At the r²SCAN level, an O atom (neighbours Ga at 1.82 Å (which has 4 O), Zn at 1.95 Å (4 O), In at 2.08 Å (5 O)) in InGaZnO4 in a low-density amorphous state at 4.75 g/cm³ (melt-quench model no. 4, without defects) (remark: not checked against measurements; a learned potential made the glass) shows an O 1s BE shift (initial state only) vs. mean O BE of the defect-free film of 0.11 eV.